Calculations on the elementary step H₂* + F* → HF* + H* on TiN(100) with mixed N/Ti termination with harmonic transition-state theory on RPBE//rev-vdW-DF2 (remark: freeing the products takes more than this barrier; DFT didn't follow the whole path; a reactant or product has no intact minimum) yield a log10(k_f/s⁻¹) at 200 °C, per site at unit coverages of -3.0, a log10(k_f/s⁻¹) at 300 °C, per site at unit coverages of -0.4 and a log10(k_f/s⁻¹) at 400 °C, per site at unit coverages of 1.4.
Calculations on H loss from cyclo[CCHCH(O)CHCHCH]* to the surface, giving cyclo[CCCH(O)CHCHCH]* + H*, on Mo(321) with harmonic transition-state theory on RPBE//rev-vdW-DF2 yield a log10 of the forward rate constant in s⁻¹ at 200 °C of 11.6, a log10 of the forward rate constant in s⁻¹ at 300 °C of 11.9, a log10 of the forward rate constant in s⁻¹ at 400 °C of 12.2 and a log10 of the backward rate constant in site⁻¹ s⁻¹ at 300 °C and unit coverages of 3.0.
Calculations on the reaction of adsorbed cyclo[C(CHCH₂)CHCHCHCH] with adsorbed O to adsorbed cyclo[C(CHCH)CHCHCHCH] and OH on Ir(111) with harmonic transition-state theory on RPBE//rev-vdW-DF2 yield a log10(k_f/s⁻¹) at 200 °C, per site at unit coverages of -2.2, a log10(k_f/s⁻¹) at 300 °C, per site at unit coverages of 0.5, a log10(k_f/s⁻¹) at 400 °C, per site at unit coverages of 2.4 and a log10 of the backward rate constant in site⁻¹ s⁻¹ at 300 °C and unit coverages of 2.8.
With harmonic transition-state theory on r2SCAN+rVV10//rev-vdW-DF2, we obtain for the reaction Co(CH3N(CH2)CH2CH2N(CH3)CH3)Cl2* → CoCl2* + CH3N(CH2)CH2CH2N(CH3)CH3* on Co/Si-terminated CoSi(100) (remark: the same calculation in rev-vdW-DF2 missed its lab check on barriers; the energy of spin polarization is rev-vdW-DF2's; no saddle, as the path falls straight to the products; the slab's lower magnetic state isn't used) a log10 of the forward rate constant in s⁻¹ at 200 °C of 11.9, a log10 of the forward rate constant in s⁻¹ at 300 °C of 12.1, a log10 of the forward rate constant in s⁻¹ at 400 °C of 12.3 and a log10 of the backward rate constant in site⁻¹ s⁻¹ at 300 °C and unit coverages of 9.3.
With harmonic transition-state theory on rev-vdW-DF2, we obtain for *CHCCHC → *CHCCC + *H on theta-CuAl₂(001) (Al-terminated) (remark: this method missed its lab check on barriers; the surface itself rearranges) a log10 of the forward rate constant in s⁻¹ at 200 °C of 2.5, a log10 of the forward rate constant in s⁻¹ at 300 °C of 4.4 and a log10 of the forward rate constant in s⁻¹ at 400 °C of 5.8.
Calculations on the O-transfer step from adsorbed WO₂Br₂ to the W(110) surface, WO₂Br₂* → WOBr₂* + O* with harmonic transition-state theory on RPBE//rev-vdW-DF2 (remark: a bond is so stretched that an adsorbate may be little more than its pieces; the barrier may be far too high, as the path may not begin at the reactant's lowest pose; no saddle, as the path falls straight to the products; further bonds break past the saddle) yield a log10 of the forward rate constant in s⁻¹ at 200 °C of 5.8, a log10 of the forward rate constant in s⁻¹ at 300 °C of 7.0 and a log10 of the forward rate constant in s⁻¹ at 400 °C of 7.8.
Calculations on the reaction CHC(O)O* → CC(O)O* + H* on Ru(10-15) with harmonic transition-state theory on optB88-vdW//rev-vdW-DF2 (remark: the same calculation in rev-vdW-DF2 missed its lab check on barriers) yield a log10 of the forward rate constant in s⁻¹ at 200 °C of 10.5, a log10 of the forward rate constant in s⁻¹ at 300 °C of 11.0, a log10 of the forward rate constant in s⁻¹ at 400 °C of 11.4 and a log10 of the backward rate constant in site⁻¹ s⁻¹ at 300 °C and unit coverages of 4.7.
With harmonic transition-state theory on r2SCAN+rVV10//rev-vdW-DF2, we obtain for the elementary step CH₃N* + * → CH₂N* + H* on Mo₃Si(110) with Si termination (remark: the same calculation in rev-vdW-DF2 missed its lab check on barriers) a log10 of the forward rate constant in s⁻¹ at 200 °C of 4.4, a log10 of the forward rate constant in s⁻¹ at 300 °C of 5.8, a log10 of the forward rate constant in s⁻¹ at 400 °C of 6.8 and a log10 of the backward rate constant in site⁻¹ s⁻¹ at 300 °C and unit coverages of 10.0.
With harmonic transition-state theory on rev-vdW-DF2, we obtain for the H-transfer step from adsorbed CH₂N to the Ni(111) surface, CH₂N* → HCN* + H* (remark: this method missed its lab check on barriers) a log10 of the forward rate constant in s⁻¹ at 200 °C of 5.6, a log10 of the forward rate constant in s⁻¹ at 300 °C of 7.0, a log10 of the forward rate constant in s⁻¹ at 400 °C of 7.9 and a log10 of the backward rate constant in site⁻¹ s⁻¹ at 300 °C and unit coverages of 4.7.
With harmonic transition-state theory on r2SCAN+rVV10//rev-vdW-DF2, we obtain for the elementary step SiCl₄* → SiCl₃* + Cl* over the silicon-terminated (021) facet of C49-phase TiSi₂ (axis convention a < c < b) (remark: the same calculation in rev-vdW-DF2 missed its lab check on barriers; DFT didn't follow the whole path) a log10 of the forward rate constant in s⁻¹ at 200 °C of 5.7, a log10 of the forward rate constant in s⁻¹ at 300 °C of 6.8, a log10 of the forward rate constant in s⁻¹ at 400 °C of 7.6, a log10 of the backward rate constant in site⁻¹ s⁻¹ at 300 °C and unit coverages of -4.3 and a log10 γ at 300 °C, γ = reaction probability per gas-surface collision of -6.1.
With harmonic transition-state theory on r2SCAN+rVV10//rev-vdW-DF2, we obtain for the splitting of cyclo[CH(SiCl)CHCHCHCH] into cyclo[CH(Si)CHCHCHCH] and atomic chlorine on silicon-terminated PtSi(011) (all species adsorbed, axes b < a < c) (remark: the same calculation in rev-vdW-DF2 missed its lab check on barriers; only an estimate, as no saddle converged) a log10 of the forward rate constant in s⁻¹ at 200 °C of 6.6, a log10 of the forward rate constant in s⁻¹ at 300 °C of 7.7, a log10 of the forward rate constant in s⁻¹ at 400 °C of 8.4 and a log10 of the backward rate constant in site⁻¹ s⁻¹ at 300 °C and unit coverages of 5.4.
With harmonic transition-state theory on rev-vdW-DF2, we obtain for the reaction CH2NH* → CHNH* + H* on Al-terminated RuAl(100) (remark: this method missed its lab check on barriers) a log10 of the forward rate constant in s⁻¹ at 200 °C of 7.8, a log10 of the forward rate constant in s⁻¹ at 300 °C of 8.7, a log10 of the forward rate constant in s⁻¹ at 400 °C of 9.4, a log10 of the backward rate constant in site⁻¹ s⁻¹ at 300 °C and unit coverages of 9.9 and a log10 γ at 300 °C, γ = reaction probability per gas-surface collision of 0.0.